Calculated properties

We ran r2SCAN meta-GGA on Fe3Ni7Pd2 (#12) and found that its calculated band gap is 0.00 eV.

We ran GW (G₀W₀@r2SCAN) on Be2PN3 (#36) and found that its calculated band gap is 7.19 eV.

When BeSiAsP (#9) is calculated with HSE06 hybrid DFT, the calculated band gap is 1.71 eV.

When Sr3CoNb2O9 (#12) is calculated with HSE06 hybrid DFT, the calculated band gap is 3.00 eV.

We ran HSE06 hybrid DFT on Ca2FeO4 (#55) and found that its calculated band gap is 0.91 eV.

We ran HSE06 hybrid DFT on Ba2AgN (#160) and found that its calculated band gap is 0.81 eV.

When BaRh2SnSb (#129) is calculated with r2SCAN meta-GGA, the calculated band gap is 0.00 eV.

We ran r2SCAN meta-GGA on Ca2InAlS5 (#36) and found that its calculated band gap is 2.51 eV.

When Ca3Ag2Ge4 (#12) is calculated with r2SCAN meta-GGA, the calculated band gap is 0.00 eV.

We ran HSE06 hybrid DFT on Tl2ScPuSe4 (#10) and found that its calculated band gap is 1.49 eV.

We ran r2SCAN meta-GGA on ZrFeBC (P4/nmm) and found that its calculated band gap is 0.00 eV.

We ran HSE06 hybrid DFT on Sc3Rh3Ge2Si (#189) and found that its calculated band gap is 0.00 eV.

When Gd2AsIBr (#156) is calculated with r2SCAN+rVV10, the calculated band gap is 0.00 eV.

When C18H18CoN4O6 (P-1) is calculated with r2SCAN+rVV10, the calculated band gap is 1.35 eV.

When Rb2Pb(SeO4)2 (#166) is calculated with GW (G₀W₀@r2SCAN), the calculated band gap is 6.54 eV.

When C10H8N6Se2Zn (#64) is calculated with HSE06 hybrid DFT, the calculated band gap is 3.03 eV.

When LaBN (#63) is calculated with r2SCAN meta-GGA, the calculated band gap is 0.00 eV.

We ran r2SCAN meta-GGA on Tb2Si2O7 (P-1) (remark: 4f levels left out) and found that its calculated band gap is 5.39 eV.

When TiV5Ru6 (#71) is calculated with r2SCAN meta-GGA, the calculated band gap is 0.00 eV.

We ran r2SCAN meta-GGA on Mn2FeNi (P4mm) and found that its calculated band gap is 0.00 eV.

We ran HSE06 hybrid DFT on Ti2Ru5SiB2 (#127) and found that its calculated band gap is 0.00 eV.

We ran r2SCAN meta-GGA on SrPd4O8 (#166) and found that its calculated band gap is 0.27 eV.

We ran HSE06 hybrid DFT on Pb2U3S8 (C2/m) and found that its calculated band gap is 2.08 eV.

We ran HSE06 hybrid DFT on AlTiVO6 (#102) and found that its calculated band gap is 2.40 eV.